Q: What does GFN1-xTB (tight binding) give for B3NP2 (P3m1) (+0.75% uniaxial strain along [11-20])?
A: The E_strain is 0.591 meV atom⁻¹ and the σ (uniaxial, tension positive) is 2.514 GPa.

Q: What does rev-vdW-DF2 give for W2SSe2Te (Cm) (+1.2% shear strain between [001] and [010])?
A: The E_strain is 0.698 meV atom⁻¹ and the shear stress τ is 0.875 GPa.

Task: estimate the PET-OMat-S (machine-learned potential) result for InGa2Al2N5 (Cm) (+0.8% uniaxial strain along [001]).
Answer: E_strain 0.373 meV atom⁻¹ and σ (uniaxial, tension positive) 1.256 GPa

Task: estimate the MACE-MPA-0+D3(BJ) (machine-learned potential) result for BiSbTe3 (P3m1) (+3% uniaxial strain along [11-20]).
Answer: E_strain 3.257 meV atom⁻¹ and σ (uniaxial, tension positive) 1.053 GPa

Q: What does Tersoff (force field) give for SiGe (Pmma) (-1.6% uniaxial strain along [001])?
A: The E_strain is 1.780 meV atom⁻¹ and the σ (uniaxial, tension positive) is -1.661 GPa.

Q: What does PET-OMat-S (machine-learned potential) give for Ru3MnO8 (C2/m) (+1.5% biaxial strain in the (001) plane)?
A: The E_strain is 4.128 meV atom⁻¹ and the average in-plane stress (tensile positive) is 4.068 GPa.

Q: What does PET-OMAD-S (machine-learned potential) give for MgZn3Se4 (P3m1) (+4.5% biaxial strain in the (0001) plane, other dimensions held)?
A: The E_strain is 35.72 meV atom⁻¹ and the average in-plane stress (tensile positive) is 4.947 GPa.

Task: estimate the PET-OMat-S (machine-learned potential) result for Ge2BiSbTeSe4 (Cm) (-3.6% biaxial strain in the (100) plane, other dimensions held).
Answer: E_strain 22.43 meV atom⁻¹ and average in-plane stress (tensile positive) -3.810 GPa

Task: estimate the DFT-PBEsol result for K2Ag2SeTe (P4mm) (+1% biaxial strain in the (001) plane).
Answer: E_strain 0.480 meV atom⁻¹ and average in-plane stress (tensile positive) 0.429 GPa

Task: estimate the DFT (LDA) result for 2H-MoTe2 (-1% biaxial strain in the (0001) plane).
Answer: E_strain 2.627 meV atom⁻¹ and average in-plane stress (tensile positive) -1.721 GPa

Q: What does rev-vdW-DF2 give for WMo3S2Te6 (Imm2) (-0.75% uniaxial strain along [100])?
A: The E_strain is 0.634 meV atom⁻¹ and the σ (uniaxial, tension positive) is -1.084 GPa.

Q: What does DFT-PBEsol give for Cd4SSe2Te (Pm) (+1% biaxial strain in the (001) plane)?
A: The E_strain is 1.027 meV atom⁻¹ and the average in-plane stress (tensile positive) is 0.688 GPa.

Task: estimate the DFT-PBEsol result for CuCoPtNi (Pmmm) (-1.5% biaxial strain in the (100) plane) (remark: doubtful: it includes the strain energy of another functional's geometry).
Answer: E_strain 12.07 meV atom⁻¹

Task: estimate the MACE-MPA-0 (machine-learned potential) result for MgNb2O6 (P4_2/mnm) (-1% biaxial strain in the (001) plane).
Answer: E_strain 2.097 meV atom⁻¹ and average in-plane stress (tensile positive) -2.847 GPa

Q: What does DFT-PBE give for Al2AsSb (R3m) (+0.75% biaxial strain in the (0001) plane)?
A: The E_strain is 1.065 meV atom⁻¹ and the average in-plane stress (tensile positive) is 0.885 GPa.

Q: What does PET-OMAD-S (machine-learned potential) give for SnSi2O6 (C2) (+1.5% biaxial strain in the (001) plane)?
A: The E_strain is 1.033 meV atom⁻¹ and the average in-plane stress (tensile positive) is 0.767 GPa.

Q: What does MACE-MPA-0 (machine-learned potential) give for LaYAl2O6 (R32) (-1% biaxial strain in the (0001) plane)?
A: The E_strain is 3.051 meV atom⁻¹ and the average in-plane stress (tensile positive) is -4.574 GPa.

Q: What does Stillinger-Weber (force field) give for Cd4Hg2SSe5 (P3m1) (+1% uniaxial strain along [0001], other dimensions held)?
A: The E_strain is 0.842 meV atom⁻¹ and the σ (uniaxial, tension positive) is 0.996 GPa.

Task: estimate the PET-OMat-S (machine-learned potential) result for Ni20B6Sn3 (Fm-3m) (-1.5% uniaxial strain along [111]).
Answer: E_strain 1.600 meV atom⁻¹ and σ (uniaxial, tension positive) -3.288 GPa

Q: What does DFT (LDA) give for hexagonal GeSb4Te7 (P-3m1) (-2.4% biaxial strain in the (0001) plane)?
A: The E_strain is 9.395 meV atom⁻¹ and the average in-plane stress (tensile positive) is -2.112 GPa.

Q: What does PET-OMAD-S (machine-learned potential) give for an isolated sheet of Ga3TeS2 (+3% uniaxial strain in its plane, at right angles to a shortest lattice vector)?
A: The E_strain is 5.407 meV atom⁻¹ and the 2D uniaxial stress σ (positive in tension) is 1.845 N/m.

Q: What does DFT-PBEsol give for rock-salt HfN (+1.2% biaxial strain in the (111) plane) (remark: doubtful)?
A: The E_strain is 4.209 meV atom⁻¹.

Q: What does PBE+D3(BJ) give for NbSnS2Se2 (P2/m) (-0.8% biaxial strain in the (100) plane) (remark: doubtful)?
A: The E_strain is 1.093 meV atom⁻¹.

Task: estimate the DFT (LDA) result for an isolated sheet of GeSe (+6% uniaxial strain along a shortest lattice vector).
Answer: E_strain 19.21 meV atom⁻¹ and 2D uniaxial stress σ (positive in tension) 2.631 N/m

Q: What does PET-MAD-S 1.6 (machine-learned potential) give for Mg2Cu (P6222) (-2% uniaxial strain along [1-100])?
A: The E_strain is 2.000 meV atom⁻¹ and the σ (uniaxial, tension positive) is -1.815 GPa.

Task: estimate the CHGNet 0.3.0 (machine-learned potential) result for Nb3N5 (Cmcm) (+2.4% uniaxial strain along [100]).
Answer: E_strain 4.004 meV atom⁻¹ and σ (uniaxial, tension positive) 4.128 GPa

Q: What does rigid-ion Morse (force field) give for MgZnO2 (R-3m) (-3% biaxial strain in the (0001) plane)?
A: The E_strain is 20.88 meV atom⁻¹ and the average in-plane stress (tensile positive) is -12.63 GPa.

Task: estimate the PET-MAD-S 1.6 (machine-learned potential) result for Ba2SrTi3O9 (Pm) (-1.6% biaxial strain in the (001) plane).
Answer: E_strain 4.261 meV atom⁻¹ and average in-plane stress (tensile positive) -3.500 GPa

Task: estimate the DFT (LDA) result for GeSi2 (Imm2) (+0.8% biaxial strain in the (001) plane).
Answer: E_strain 1.344 meV atom⁻¹ and average in-plane stress (tensile positive) 1.315 GPa

Q: What does PET-OMAD-S (machine-learned potential) give for Zr3Si3N8 (R3) (+2.4% biaxial strain in the (0001) plane, other dimensions held)?
A: The E_strain is 12.08 meV atom⁻¹ and the average in-plane stress (tensile positive) is 6.692 GPa.

Task: estimate the DFT-r2SCAN result for CdTe (+1% uniaxial strain along [001], other dimensions held).
Answer: E_strain 0.364 meV atom⁻¹ and σ (uniaxial, tension positive) 0.510 GPa

Task: estimate the DFT (LDA) result for InAlMgO4 (R3m) (+1.5% shear strain between [11-20] and [0001]).
Answer: E_strain 0.534 meV atom⁻¹ and shear stress τ 1.035 GPa